First-principles data

Task: estimate the r2SCAN result for Ga2ZnBaGe (Imm2, #44).
Answer: electric field gradient (EFG) Vzz at barium nuclei 4.95 ×10²¹ V/m², Ba quadrupolar asymmetry parameter ηQ 0.17, abs(CQ) for Ba 28.2 MHz, highest zero-field quadrupole resonance frequency of the Ba nuclei 14.2 MHz, electric field gradient (EFG) Vzz at zinc nuclei -2.74 ×10²¹ V/m² and Zn quadrupolar asymmetry parameter ηQ 0.55